First-principles data

r2SCAN+U predicts that Cr2 O5 W1 (C2/c) has a formation energy of -2.17 eV/atom.
r2SCAN+rVV10 gives O6 Sn1 Zr2 (P2$_{1}$/c) a formation energy of -3.14 eV/atom.
DFT-HSE06 predicts that Ac4Ni4PtHf4Sn3Sb2F10 (P3m1) has a formation energy of -2.49 eV/atom.
r2SCAN+U predicts that Li6 Mn1 Mo4 Ni2 O16 Sc2 V1 (P222) has a formation energy of -2.25 eV/atom.
r2SCAN+U gives Mg1 Ni1 O4 Zr1 (P2/c) a formation energy of -2.83 eV/atom.
r2SCAN+rVV10 gives Al2 S6 Ta1 Zn1 (R-3m) a formation energy of -1.09 eV/atom.
DFT-r2SCAN gives LiBe$_{3}$AlC$_{2}$H$_{2}$ (P6$_{3}$mc) a formation energy of -0.24 eV/atom.
r2SCAN+rVV10 gives HoOBr (P4/nmm) a formation energy of -3.32 eV/atom.
r2SCAN+rVV10 predicts that Ca1 Cd1 O3 Te1 V1 (P2$_{1}$) has a formation energy of -2.26 eV/atom.
DFT-r2SCAN gives In2 O4 Zn3 (P-3m1) a formation energy of -1.39 eV/atom.
DFT-r2SCAN gives Fe1 Sn1 W2 (Pmmm) a formation energy of 0.09 eV/atom.
DFT-r2SCAN predicts that N1 Na1 Sn1 (P6$_{3}$mc) has a formation energy of -0.18 eV/atom.
DFT-r2SCAN predicts that As3 Au5 Ca1 Ni1 (Pca2$_{1}$) has a formation energy of -0.19 eV/atom.
r2SCAN+rVV10 predicts that Co1 In1 Zn2 (Pmmn) has a formation energy of 0.08 eV/atom.
DFT-r2SCAN predicts that Co1 Fe4 Pd6 Pt7 (Amm2) has a formation energy of -0.23 eV/atom.
DFT-r2SCAN gives B3 C3 N2 (P-4m2) a formation energy of -0.52 eV/atom.
DFT-r2SCAN predicts that ScGeO2(BO3) (P21/c) has a formation energy of -2.70 eV/atom.
r2SCAN+rVV10 gives As5 Nb1 Ti3 (Cm) a formation energy of -0.82 eV/atom.
r2SCAN+rVV10 gives In1 Ni2 Sb3 (P1) a formation energy of -0.21 eV/atom.
r2SCAN+rVV10 gives Ag2 Ga1 I1 O6 (R3) a formation energy of -0.76 eV/atom.
DFT-r2SCAN gives Al3 Fe2 Ni4 Ti1 Zn2 (P-3m1) a formation energy of -0.38 eV/atom.
DFT-r2SCAN predicts that Mg1 Te2 Zn1 (I-42d) has a formation energy of -0.80 eV/atom.
DFT-r2SCAN gives O4 Ru1 Zr1 (P2$_{1}$/c) a formation energy of -2.42 eV/atom.
DFT-r2SCAN gives Ca1 La2 Se6 Zr1 (C2/m) a formation energy of -2.06 eV/atom.
r2SCAN+U+rVV10 predicts that O4 Pb3 Ti1 (Cm) has a formation energy of -1.87 eV/atom.
DFT-r2SCAN gives Cr4 Fe1 Na1 S8 (Cm) a formation energy of -0.96 eV/atom.
DFT-PBEsol predicts that Au1 In1 Ti2 (I4/mmm) has a formation energy of -0.33 eV/atom.
r2SCAN+U predicts that Ba1 Ca2 O48 V18 (P-1) has a formation energy of -2.42 eV/atom.
r2SCAN+rVV10 predicts that Ba2 Bi3 Eu1 Li3 (P6$_{3}$/mcm) has a formation energy of -0.99 eV/atom.
r2SCAN+rVV10 gives C16 S2 Te1 (P-1) a formation energy of 0.02 eV/atom.
DFT-r2SCAN predicts that B4 Si3 (P-1) has a formation energy of 0.07 eV/atom.
r2SCAN+rVV10 gives Mg1 Se5 Si2 (P1) a formation energy of -0.73 eV/atom.